Simulation summary

Formula; System; Functional; Remark; Reaction threshold energy from thermochemistry at 0 K [eV]
gas-phase ion-pair formation e⁻ + Si(OH)(OtBu) → Si(OtBu)⁺ + OH⁻ + e⁻; -; PBE0-D3(BJ)//ωB97X-D3(BJ); not checked against measurements; 9.52
electron-impact fragmentation of TiF4(NH3) gas into the cation TiF3(NH3)⁺ and the atomic anion F⁻; -; ωB97M-V//ωB97X-D3(BJ); not checked against measurements; 9.27
the gas-phase dissociative ionization e⁻ + InHMeCl → InHMe⁺ + Cl + 2 e⁻; -; CCSD(T)//ωB97X-D3(BJ); not checked against measurements; 10.50
gas-phase dissociative ionization e⁻ + MoO2Cl(OMe) → MoO2Cl⁺ + OCH3 + 2 e⁻; -; r2SCAN-D4//ωB97X-D3(BJ); not checked against measurements; 13.40
gas-phase ion-pair formation e⁻ + InMe2(dmae) → InMe2⁻ + dmae⁺ (rearranged) + e⁻; dmae: 2-dimethylaminoethoxo; r2SCAN-D4//ωB97X-D3(BJ); not checked against measurements; 7.70
gas-phase dissociative ionization e⁻ + In(dmae) → In + dmae⁺ (rearranged) + 2 e⁻; dmae: 2-dimethylaminoethoxo; CCSD(T)//ωB97X-D3(BJ); not checked against measurements; 8.71
gas-phase dissociative electron attachment e⁻ + GeMe2(vinyl) → GeMe2⁻ + C2H3; -; r2SCAN-D4//ωB97X-D3(BJ); not checked against measurements; 1.79
gas-phase dissociative electron attachment e⁻ + InCl2(OEt) → InCl(OEt)⁻ + Cl; -; B2GP-PLYP-D3(BJ)//ωB97X-D3(BJ); not checked against measurements; 0.65